crystal  space group  case  theory  remark  result
gallium mononitride  -  complex of beryllium on the gallium site and manganese on the gallium site, charge q = +1, electron spin 1, symmetry ≈ Cs  HSE06 hybrid DFT  -  total net spin on beryllium atoms 0.01 electrons; total net spin on gallium atoms 0.10 electrons; total net spin on manganese atoms 2.20 electrons; total net spin on nitrogen atoms -0.30 electrons
aluminium nitride  -  complex of silicon on the aluminum site and titanium on the aluminum site, minimum-energy configuration at every charge state  DD-r²SCAN  not checked against measurements  lowest principal value of the elastic dipole tensor for q = -1, E_F = E_VBM (positive = expansive) -1.8 eV; middle eigenvalue of the elastic dipole tensor, charge state -1, E_F at the valence band maximum (positive for lattice expansion) 12.3 eV; largest principal value of the elastic dipole tensor in charge state -1 with the Fermi level at the VBM (positive for lattice expansion) 15.4 eV
chlorinated monoclinic HfO2(-111), with 9.2 Cl per nm²  -  ligand transfer Cl* + Sn(acac)2 → acac* + SnCl(acac), which hands acac to a top Hf atom (originally bonded to 4 O and 3 Cl), 1.31 nm² cell  RPBE//r²SCAN+rVV10  r2SCAN+rVV10 missed its lab check on barriers; a far lower form of the product probably exists; a lower path may exist; includes the strain of a crowded layer; the saddle may be that of another motion  reverse barrier from an intermediate 2.29 eV
SiCl₄/Ni(111)  -  -  r²SCAN+rVV10//rev-vdW-DF2  the same calculation in rev-vdW-DF2 missed its lab check on binding energies  adsorption Gibbs free energy ΔG_ads(T, p) at T = 200 °C and p = 10 Pa, harmonic approximation 0.60 eV; adsorption Gibbs free energy ΔG_ads(T, p) at T = 300 °C and p = 10 Pa, harmonic approximation 0.83 eV; adsorption Gibbs free energy ΔG_ads(T, p) at T = 400 °C and p = 10 Pa, harmonic approximation 1.06 eV
reaction Ir(CH2CHCHCH2)(Cp)* → Ir(CH2CHCCH2)(Cp)* + H* on Ir(111) precovered with 1.9 (Cp) per nm²  -  lateral cell area: 1.61 nm²  r²SCAN+rVV10//rev-vdW-DF2  the same calculation in rev-vdW-DF2 missed its lab check on clean surfaces' barriers; the layer has a lower arrangement that the search missed; any barrier to entering the layer is left out  transition-state energy relative to the gas-phase reactant -0.89 eV
TiN(111), with a full layer of NH in the places of the next N  -  reaction N-H* + ZrCp(NMe2)3 → N-Zr(C5H5)(NMe2)2* + HNMe2 (first ligand exchange), lateral cell area of 0.93 nm²  r²SCAN+rVV10  not checked against measurements; includes a rearrangement after desorption  energy required to desorb the gaseous product -0.95 eV
rutile germanium(IV) oxide  -  vanadium on the germanium site, charge 0, spin 1/2, about D2h symmetry, nucleus: O with 2 Ge at 1.88 Å and 1 V at 1.92 Å, 1.92 Å from the atom with the most spin, mean of 2 alike  HSE06 hybrid DFT  -  local p-channel spin population (PAW-sphere projection) -0.016 electrons
gaseous ZrH(NHMe)3  -  name: hydridotris(methylamido)zirconium  CCSD(T)//ωB97X-D3(BJ)  not checked against measurements; the ion is at best metastable  EA_ad -0.29 eV; anion vertical electron detachment energy (VEDE) 0.21 eV
V_N defect in the interface region of Al₂SiO₅ on GaN(0001)  -  interface 1: Ga-polar GaN(0001) against Al₂SiO₅, site 1.5 Å into GaN with 4 Ga neighbours  TASK  one site in one model; shallow levels aren't counted; the defect moves or rebonds away from this site; includes a wider rearrangement of the stack  stable charge state q at E_F = E_V (GaN) 3 e; q(E_F = E_CBM), GaN -1 e
fluorinated hexagonal wurtzite (P6_3mc) ZnO(101̄0) with 11.9 F/nm²  -  ligand transfer F* + SiBr(CH3)3 → Br* + SiF(CH3)3, which hands Br to a top Zn atom (originally bonded to 4 F and 1 O), A = 1.34 nm² per surface cell  HSE06-D3(BJ)//r²SCAN+rVV10  r2SCAN+rVV10 missed its lab check on barriers; the barrier may be largely the molecule's release from another site; the surface is metastable, as it has a lower form  E(TS) − E(adsorbed state) 0.69 eV; apparent activation barrier relative to the separated reactants -0.11 eV; reverse barrier height referenced to the adsorbed products 1.15 eV
amorphous Al₂O₃/amorphous InGaZnO₄ heterostructure  -  Zn atom (bonded to 5 O at 1.94 to 2.29 Å; 3.4 Å from the defect's centre; 0.5 Å into the amorphous InGaZnO4 from the interface) at C on O's site with added H (charge +5; 2.7 Å into the amorphous InGaZnO4 from the interface) in a stack  PBEsol ΔSCF on HSE06 geometries  atoms' shifts narrowly missed their lab check; one small model of the interface; includes a wider rearrangement of the stack; atoms move off their sites  Zn 2p binding energy shift relative to the average inside the defect-free amorphous InGaZnO₄ 1.53 eV; Zn 2p binding energy shift due to initial-state effects, relative to the line averaged over the interior of the amorphous InGaZnO₄ before the defect is introduced 1.37 eV; Zn 2p final-state shift, referenced to the mean peak position in the interior of the pristine amorphous InGaZnO₄ 0.16 eV
aqueous oxidation of the SiH-Si back bond at a corner site of an H-capped Si10 cluster modelling silicon (111), by H₂O₂ with NH₃  -  3 additional explicit water molecules, 1 M preassociated etchant, stepwise oxidation  LC-ωPBE-D3(BJ)/SMD//B3LYP-D4  this method missed its lab check  Gibbs free energy barrier at 25 °C (largest rise from the reactants or any preceding minimum) 95.8 kJ/mol; log10(k_Eyring/s⁻¹) per bond at 25 °C with 1 mol/L pre-associated etchant -4.0
bare Mo(110) surface  -  band of the rock of CH3 bonded to N (the highest in wavenumber of 4 such; one mode per cell) at the reacting site before the step NMe2* + H* → HNMe2 (earlier: HNMe2 dissociates at a bond to H), A_cell = 1.1 nm²  r²SCAN+rVV10  not checked against measurements  absolute IR intensity A per cell (E-field perpendicular to the surface) 6.1 km/mol
reaction Sc(Me-amd)Cp2* → Sc(Me-amd)(Cp)* + (Cp)* on Sc/Si-terminated ScSi(010) (axes c < a < b)  -  Me-amd: N,N'-dimethylacetamidinate  harmonic transition-state theory on optB88-vdW//rev-vdW-DF2  the same calculation in rev-vdW-DF2 missed its lab check on barriers  base-10 logarithm of the per-site reverse rate constant in s⁻¹ at 300 °C and unit coverages 4.9; common logarithm of the reaction probability per molecule striking the surface from the gas at 300 °C 0.0
rhombohedral lanthanum aluminium oxide  -  nitrogen on the oxygen site, M_tot = 1 μ_B at q = 0, M_tot = 0 μ_B at q = -1  r2SCAN meta-GGA  from an extrapolated curve; such barriers missed their lab check, and real ones can be far lower  classical hole-capture energy barrier from the crossing of the configuration-coordinate curves, initial charge -1 0.05 eV
wurtzite AlN(0001) film sandwiched between Ti-terminated TiN(111) electrodes under short-circuit conditions  -  8 cation planes thick, rock-salt TiN strained to fit the film, abrupt single-domain model, with 1/3 N removed for each outermost cation at its top interface  TASK on r²SCAN+rVV10 geometries  not checked against measurements; sensitive to spin; such voltages were far off in lab checks, mostly with the wrong sign  top-minus-bottom electron barrier asymmetry at D = 0, expressed as a voltage -0.74 V
elemental silicon  -  complex of a gold substitutional and an antimony substitutional, charge +1, spin 1/2, about Cs symmetry, nucleus: Si with 4 Si at 2.34 to 2.36 Å, 3.75 Å from the atom with the most spin  PBEsol on HSE06 geometries  the ground state is unsure; the isotropic part lacks core polarization  ²⁹Si Fermi contact term -13.1 MHz; A_dip(²⁹Si) (A∥ = A_iso + 2A_dip) -3.74 MHz
gas-phase ligand exchange between CuI and AlH(CH₃)₂ to form CuH and Al(CH₃)₂I  -  -  PBE0-D3(BJ)//ωB97X-D3(BJ)  not checked against measurements  enthalpy of reaction at 298 K 0.4 kJ/mol
O interstitial in amorphous In-Ga-Zn-O (In:Ga:Zn = 2:1:3)  -  at a site where it rests at charge 0 as a peroxide ion, with O bonded to Zn at 2.01 Å, Ga at 2.13 Å, Zn at 2.39 Å, and O bonded to Zn at 1.98 Å, Zn at 2.09 Å, In at 2.50 Å  HSE06 hybrid DFT  a learned potential made the glass; not checked against measurements, and a related check on crystals missed; a single hole may be bound too weakly; one site in one model; includes a lasting rearrangement of the glass  defect correlation energy U_eff -0.64 eV
an intermediate of the gas-phase ligand exchange Ga(C2H5)2(CH3) + Al(CH3)3 → Ga(C2H5)(CH3)2 + Al(C2H5)(CH3)2  -  singlet, with both the old and the new bonds  PBE0-D3(BJ)//ωB97X-D3(BJ)  not checked against measurements  enthalpy change from the free reactants at 298 K -66.4 kJ/mol
one Cl atom on freestanding graphene with a 21.8° 5-7 tilt boundary  -  -  r²SCAN+rVV10  r2SCAN+rVV10 missed the one such barrier measured; bonds of the sheet break open  transition-state energy E_TS for penetration (isolated-atom reference) 7.66 eV; through-sheet TS energy relative to ½ Cl₂ 8.95 eV; ΔE_TS (permeation, pristine-sheet adatom reference) 8.54 eV
amorphous In-Ga-Zn oxide (In:Ga:Zn = 1:2:1)  -  O atom (bonded to 1 In and 3 Ga; 3.86 Å from the defect) at interstitial H (charge -1; as a hydroxyl; nearest metals Ga at 2.5 Å, Ga at 2.5 Å, Ga at 2.8 Å, In at 2.8 Å and In at 3.0 Å)  r2SCAN meta-GGA  such values missed their lab check; a learned potential made the glass; it may ionize in a larger cell; metals trap two of the electrons, and in HSE06 such forms are almost never as stable as charge +1; includes a lasting rearrangement of the glass; the sign means little, as η is near 1  ¹⁷O quadrupole coupling C_Q (eQV_zz/h) -1.41 MHz; asymmetry parameter η of the electric field gradient tensor 0.90
Ta diffusion along the coincidence interface between Ru (0001) and the Ti-terminated (111) face of TiN  -  commensurate 16:13 interface supercell, rotated 13.9°, TiN strained 0.3%/0.3%  r2SCAN meta-GGA  this method missed its lab check; an idealized interface  segregation energy referenced to the solute's lowest-energy site in bulk Ru (negative values favor segregation) -0.18 eV
Mg on the Si sublattice at the coincidence interface of Si-terminated CoSi₂(111) against a graphene bilayer  -  1.10 nm² per solute atom, 3:7 coincidence of surface unit cells, 10.9° in-plane rotation, strain in graphene of 0.1% and 0.1%  RPBE+D4  not checked against measurements; an idealized interface, with no sites tried inside the graphene  E_seg at the most stable segregation site, relative to a substitutional site in bulk CoSi₂ (negative if bound) -1.96 eV
SiH2 adsorbed on Ni-terminated δ-Ni2Si(100) (axes b < a < c) precovered with 13.4 Si per nm²  -  1.05 nm² cell  optB88-vdW//rev-vdW-DF2  the same calculation in rev-vdW-DF2 missed its lab check on clean surfaces  formation energy relative to SiH₄(g) and H₂(g) -0.48 eV; ΔE_ads relative to the clean surface (positive = weaker adsorption) 0.55 eV
hydroxylated α-Al2O3(0001), with 15.3 bridging OH per nm²  -  band of the bend of CH bonded to two C and Ru (mixed with the bend of OH bonded to two Al; the 5th highest in wavenumber of 5 such; 5 modes per cell) at the reacting site after the step O-H* + Ru(EtCp)2 → O-Ru(EtCp)* + EtCpH, 1.4 nm² cell  r²SCAN+rVV10  the product may have lower forms  fraction of the band's vibrational character from the assigned motion 58 %
a free-standing (001) film of 6 cation layers cut from polar orthorhombic (Pca21) ZrO2  -  polar axis c, 1×2 cell, with 2 × (OH⁻ added on the positive face and H⁺ added on the negative face), doped with 1 Zn for Zr and 1 O vacancy per 53 Å² cell, dopants in the outermost cation layer at the polarization's positive face  r²SCAN on r²SCAN+rVV10 geometries  not checked against measurements; the doped film is only metastable  doping energy with wurtzite ZnO as Zn reservoir and monoclinic ZrO₂ as product phase 0.410 eV per Zn
vitreous SnO₂  -  one H2O molecule  transition-state theory on r²SCAN+rVV10  not checked against measurements; a learned potential made the glass; may hold only below about 10^3 Pa; for the intact gas, which may also react with the glass; may be too low, as a cell with no path isn't counted; uncertain by an order of magnitude or more; a real film may be far more permeable; in some cells the barrier is only a lower bound for its path  log10 of the permeability in mol/(m s Pa) at 25 °C, dilute gas, median from one cell -59.5
diffusion of the pair of substitutional S and a vacancy on Al sites in bulk CsCl-type RhAl  -  -  DFT (PBEsol)  not checked against measurements  migration activation energy 2.12 eV
HfZrO4  Pc  C on O's site next to Ti on Hf's site, polar orthorhombic phase, Hf and Zr in alternate (001) planes, charge +1, spin 1/2, on the O site with 2 Hf and 1 Zr at a mean 2.11 Å, about C1 symmetry, nucleus: Ti with 6 O at 1.96 to 2.33 Å and 1 C at 2.02 Å, part of the defect, 2.02 Å from the atom with the most spin  PBEsol on HSE06 geometries  transition-metal guests' couplings missed their lab check; this charge is never the stable one; the orbital term is left out, and may be large  ⁴⁷Ti anisotropic hyperfine coupling b (A∥ = a + 2b) 0.24 MHz
TaN  P-6m2  S migration by the interstitial mechanism, at rest S takes a site of N and pushes that atom out, at the highest saddle for diffusion within the (001) plane, S next to 3 N and 3 Ta  r2SCAN meta-GGA  rough, from a coarse k-mesh  trace of the relaxation volume tensor 19.9 Å3
polar Pca2₁ Hf₀.₅Zr₀.₅O₂ with cation-site Sc and anion-site H fractions of 3.12% and 1.56% respectively  -  zero stress, single Zr₁₆Hf₁₅ScO₆₃H SQS, single domain, axis 1 ∥ long axis, axis 3 ∥ P (fluorite reference)  r²SCAN+rVV10  -  clamped-ion term e33^(0) 0.63 C/m2; relaxed-ion minus clamped-ion piezoelectric constant e33 -2.06 C/m2; frozen-ion elastic constant C33 434 GPa